Calculated properties

PBE run on orthorhombic Ni2 Ru1 Si6(110) surface in Immm, No. 71, 9.5 Å thick finished: density of states within about 0.2 eV of the Fermi energy = 0.365 states/eV per atom
PBEsol run on monoclinic Ni1 Pt2 Te3(100) surface in C2/m, No. 12, 8.3 Å thick finished: density of states within about 0.2 eV of the Fermi energy = 0.549 states/eV per atom
PBEsol+SOC run on ordered PtGe0.5Si0.5, (100) surface slab, film thickness ca. 7 Å, Miller indices {110} in the underlying tetragonal lattice, Sn substitution at the outermost Ge positions finished: density of states within about 0.2 eV of the Fermi energy = 0.355 states/eV per atom
r²SCAN+SOC run on hexagonal Ag3 In1 in P-6m2, No. 187 (remark: doubtful) finished: density of states within about 0.2 eV of the Fermi energy = 0.297 states/eV per atom, mean magnitude of the group velocity on the Fermi surface = 9.734 10⁵ m/s
PBE run on theta-CuGa2 finished: density of states within about 0.2 eV of the Fermi energy = 0.251 states/eV per atom, mean magnitude of the group velocity on the Fermi surface = 11.27 10⁵ m/s
PBEsol run on orthorhombic Pd1 Pt1 Zn2(110) surface in Pmmm, No. 47, 4.4 Å thick finished: density of states within about 0.2 eV of the Fermi energy = 0.280 states/eV per atom
PBEsol run on trigonal C4 Si3 Ta1 in P3m1, No. 156 finished: density of states within about 0.2 eV of the Fermi energy = 0.298 states/eV per atom, Voigt–Reuss–Hill shear modulus = 116.9 GPa, E_Hill = 297.1 GPa, elastic modulus C11 = 432.9 GPa, elastic modulus C12 = 117.0 GPa, elastic modulus C13 = 88.72 GPa
LDA run on rock-salt NiH(110) surface, 3.9 Å thick finished: density of states within about 0.2 eV of the Fermi energy = 1.006 states/eV per atom
r²SCAN run on orthorhombic ordered W0.75Mo0.25Si2(010) surface in Immm, No. 71, 11.8 Å thick finished: density of states within about 0.2 eV of the Fermi energy = 0.331 states/eV per atom
RPBE run on ordered Mg0.75Cd0.25, (111) surface slab, ~13 Å thick, outermost Cd replaced by Al (remark: doubtful) finished: density of states within about 0.2 eV of the Fermi energy = 0.419 states/eV per atom
r²SCAN run on hexagonal C2 Mo1 Ta1 in P-6m2, No. 187 finished: density of states within about 0.2 eV of the Fermi energy = 0.504 states/eV per atom, mean magnitude of the group velocity on the Fermi surface = 3.751 10⁵ m/s
r²SCAN+rVV10+SOC run on monoclinic S2 Se2 Sn1 Zr1 in P2/m, No. 10 (remark: doubtful) finished: density of states within about 0.2 eV of the Fermi energy = 0.101 states/eV per atom
PBE run on tetragonal Ca3 Cl2 Cu2 O4(101) surface in I4/mmm, No. 139, 11.5 Å thick (remark: doubtful) finished: density of states within about 0.2 eV of the Fermi energy = 0.201 states/eV per atom
PBE+D3(BJ) run on tetragonal Cu1 O2 Sn1 in P4mm, No. 99 finished: density of states within about 0.2 eV of the Fermi energy = 0.461 states/eV per atom, mean magnitude of the group velocity on the Fermi surface = 3.224 10⁵ m/s
LDA run on cubic Sn(111) surface in Fm-3m, No. 225, 8.2 Å thick finished: density of states within about 0.2 eV of the Fermi energy = 0.609 states/eV per atom
r²SCAN run on RuNiAl6 in P-6m2 finished: density of states within about 0.2 eV of the Fermi energy = 0.309 states/eV per atom